DFT results

HLE16 gives neutral antisite Al on the In sublattice (AlIn) (site 2 of 2) in monoclinic ScIn2Al3N6 [Cm] (36-atom supercell) a calculated widest DOS gap near the Fermi level EF of 2.638 eV and a calculated energy of the lowest unoccupied state relative to the highest occupied state of 2.638 eV.
PBEsol predicts that As substituting for Si (next to 1 Hf, 5 Si, 1 Ta and 3 V) in HfTaVSi6 [P2] (1 in 24) has a mean density of states in a window of roughly ±0.4 eV centred on EF of 0.304 states/eV per atom.
r2SCAN gives tetragonal MoAu4 [I4/m] a calculated Eg of 0.00 eV.
rVV10 predicts that tetragonal LiCdPSe4(100) surface [I-4] (15.4 Å thick layer) (remark: doubtful: it includes the strain energy of another functional's geometry) has an E_surf of 0.37 J m⁻².
HSE06 predicts that monoclinic La2Ru2Ga2C [C2/m] has a mean density of states in a window of roughly ±0.2 eV centred on EF of 0.363 states/eV per atom.
r2SCAN gives neutral antisite Al on the Fe sublattice (AlFe) in cubic FeCoNiAl [F-43m] (relative to the pure elements, supercell of 32 atoms) a formation energy E_f of -0.98 eV.
HISS gives orthorhombic SrLa7 [Immm] a mean density of states in a window of roughly ±0.2 eV centred on EF of 1.296 states/eV per atom.
r2SCAN gives the (100) surface of BiSb3Se6 [P21/m] (11.4 Å film) an E_vac − E_VBM of 5.22 eV.
HSE12 gives rhombohedral RbMg4Sb3 [R-3m] a calculated widest DOS gap near the Fermi level EF of 1.396 eV and a calculated energy of the lowest unoccupied state relative to the highest occupied state of 1.396 eV.
vdW-DF2 gives a sheet of AsSe2 [C2/m] (1 layer) a calculated Eg of 0.83 eV.
r²SCAN0 predicts that tetragonal LiCu3Cl4 [I-42m] has a 50th-percentile optical transition energy of 11.38 eV.
r2SCAN gives ScBi3O6 [P21/c] a calculated widest DOS gap near the Fermi level EF of 2.700 eV and a calculated energy of the lowest unoccupied state relative to the highest occupied state of 2.700 eV.
r2SCAN predicts that a neutral vacancy on the S sublattice (VS) in tetragonal GdSF (gadolinium sulfofluoride) [P4/nmm] (relative to the pure elements, supercell of 24 atoms) has a formation energy E_f of 4.64 eV.
PBEsol predicts that cubic HfMnIr2 [Fm-3m] has a mean density of states in a window of roughly ±0.2 eV centred on EF of 0.269 states/eV per atom, an average Fermi velocity of 4.056 10⁵ m/s, a spin polarization near EF of -32.74 % and a max. atomic spin moment ms of 3.876 Bohr magnetons.
HSE06 gives the (110) surface of YScZnIn [F-43m] (5.0 Å film) a mean density of states in a window of roughly ±0.2 eV centred on EF of 0.983 states/eV per atom.
MS1 predicts that a neutral vacancy on the Pt sublattice (VPt) (13-fold site) in hexagonal SrPt4B [P6/mmm] (relative to the pure elements, supercell of 36 atoms) (remark: doubtful: it includes the strain energy of another functional's geometry) has a formation energy E_f of 1.97 eV.